At the DD-PBE0 on r²SCAN geometries level, an extra aluminum atom in CH2-bridged organosilicate glass (SiCOH) with a CH2 bridge fraction of 0.25 (charge 0, mean over cells) (remark: not checked against measurements; the glass is a bond-switching model) shows an energy barrier to migrate 10 Å from the most stable site of 2.53 eV.
According to HISS, an O vacancy with 2 Y in place of 2 Hf beside it near the interface of amorphous HfO2 on amorphous In2O3 (0.0 Å into the amorphous HfO2 from interface 1) (remark: one site in one model; a lower structure may be missing; a hybrid's energy for a metal is a doubtful reference; not checked against measurements) has a passivation reaction energy (negative if exothermic) exchanging atoms with hcp Y and hcp Hf (Fermi level at mid-gap of amorphous In2O3) of 3.77 eV.
According to vdW-DF2, O2 adsorbed on bare W(110) (coverage 0.88 per nm², intact) (remark: the same calculation in r2SCAN+rVV10 missed its lab check; at best metastable, as a reacted form is lower in r2SCAN+rVV10) has an E_slab+ads − E_slab − E_ads,free of -1.58 eV.
At the RPBE//rev-vdW-DF2 level, the reaction SiCl2I* → SiCl2* + I* on Si-terminated ZrSi2(021) (axes c < a < b) shows a forward activation barrier from the adsorbed reactant of 0.20 eV.
According to scalar-relativistic r²SCAN, an isolated pair of neutral Ne and Rh atoms (lowest electronic state found, positive if the Rh end is positive) has a dipole moment with the atoms 0.2 Å apart of -1.56 D, a dipole moment with the atoms 0.25 Å apart of 0.18 D, a dipole moment with the atoms 0.3 Å apart of 0.23 D, a dipole moment with the atoms 0.35 Å apart of 0.77 D, a dipole moment with the atoms 0.4 Å apart of 1.22 D and a dipole moment with the atoms 0.45 Å apart of 1.87 D.
At the HISS level, a Si dangling bond (backed by two N and one O) with added Cl near the interface of SiO2 on Si3N4 (0.7 Å into the amorphous Si3N4 from interface 2) (remark: one site in one model; the site was built around H, so may be tight; a lower structure may be missing; not checked against measurements) shows a passivation energy with respect to molecular Cl2 for E_F at midgap of amorphous Si3N4 (exothermic < 0) of -2.92 eV and an energy of reaction for passivation from HCl with 1/2 H2 given off, Fermi energy at midgap of amorphous Si3N4 (negative = exothermic) of -1.90 eV.
According to DD-PBE0 on HSE06 geometries, a B-on-Si substitution adjacent to a C-on-N substitution in β-N4Si3 (charge +1, spin 1/2, on the N site with 3 Si at a mean 1.73 Å, about C1 symmetry, nucleus: Si with 4 N at 1.71 to 1.91 Å, 2.81 Å from the atom with the most spin) has a Voronoi spin population of the atom of 0.021 electrons.
According to r²SCAN on PBEsol geometries, interstitial F at the 1/2⟨110⟩ edge dislocation in Al (space group Fm-3m) (Burgers vector 1/2⟨110⟩, line along ⟨112⟩, glide plane (111), one defect per 9.8 Å of line) (remark: this method missed its lab check) has a defect–dislocation binding energy, positive for attraction of 0.77 eV.
At the rev-vdW-DF2//r²SCAN+rVV10 level, the removal of one surface atom as SO2(g) on MoS2 monolayer with O on 2.9 S sites per nm² (1.40 nm² cell) (remark: not checked against measurements; an upper bound) shows a removal energy at the easiest site found, with any ligands taken from the surface of 8.43 eV.
According to optB88-vdW//rev-vdW-DF2, the reaction Si3H8* → SiH3SiHSiH3* + H* on Si-terminated C49-TiSi2(021) (axes a < c < b) (remark: the same calculation in rev-vdW-DF2 missed its lab check; an adsorbate has partly split; further bonds break past the saddle) has a forward activation barrier from the adsorbed reactant of 0.01 eV.
According to r2SCAN, an O atom (neighbours In at 2.08 Å (which has 6 O), In at 2.13 Å (6 O), In at 2.27 Å (5 O), In at 2.29 Å (6 O)) in amorphous In2O3 (defect-free, quenched sample 4) (remark: not checked against measurements; a learned potential made the glass) has an initial-state O 1s core-level shift (CLS) from the mean O binding energy in the defect-free film of 0.21 eV.
At the transition-state theory on optB88-vdW//r²SCAN+rVV10 level, the reaction O-H* + AlEt3 → O-AlEt2* + C2H6 (AlEt3 = triethylaluminium) on methylated amorphous SiO2 (a model of SiOCH), with 2.8 Si-CH3 and 1.4 OH per nm² (1.45 nm² cell, gas at 10 Pa) (remark: r2SCAN+rVV10 missed its lab check on sticking probabilities; one patch of a glass that a learned potential made; the slab may have a lower form) shows an Arrhenius E_a of the reaction from the adsorbed state at 250 °C of 0.22 eV, a log10 of the surface reaction rate constant relative to the adsorbed state, k in s⁻¹, T = 250 °C of 11.1, a base-10 logarithm of the reverse rate coefficient in s⁻¹ at 250 °C of -4.6 and a log10 of the reaction probability at 250 °C of 0.0.
At the RPBE//r²SCAN+rVV10 level, the reaction La(CO)* + 3 Cl* → La vacancy + LaCl3(CO)(g) at a top La atom (originally bonded to 8 Cl) on (10-10)-oriented LaCl3 surface (1.96 nm² cell) (remark: not checked against measurements) shows an etch product desorption energy of 2.05 eV.
At the r2SCAN level, S substituting for Ti at the coincidence interface of C54 TiSi2(001) with bcc Ta(110) (one solute atom per 1.18 nm², matched at 6:15 surface cells, rotated by 10.7°, Ta strained by 1.6% and 0.2%, with a the shortest axis and c the longest) (remark: not checked against measurements; an idealized interface, with no sites tried inside the Ta; the conductor would break within itself first) shows a free-surface segregation energy from a substitutional site in bulk TiSi2 (negative if bound), solute on the TiSi2 fracture surface of -4.65 eV.
At the r2SCAN level, the MnP-type PtSi(010) / 7.5 O atoms per nm² / MnP-type PtSi(010) junction (listed from the bottom up, close-packed rows parallel) (remark: an idealized interface; a lower structure may exist) shows a Bader net charge per nm² of interface, O of -12.5 e/nm².
According to r2SCAN, an O atom (of a hydroxyl; neighbours In at 2.17 Å (which has 5 O), In at 2.29 Å (6 O), In at 2.37 Å (6 O); H at 0.986 Å; 0.99 Å from the defect) at interstitial H (charge +1; as a hydroxyl; nearest metals In at 2.5 Å, Ga at 2.7 Å, In at 2.7 Å, In at 2.8 Å and In at 3.1 Å) in amorphous oxide with a metal composition of In:Ga:Zn = 2:1:1 (remark: such values missed their lab check; a learned potential made the glass; the sign means little, as η is near 1) has a ¹⁷O quadrupole coupling C_Q (eQV_zz/h) of -5.14 MHz and an asymmetry η_Q of the quadrupole coupling tensor of 0.93.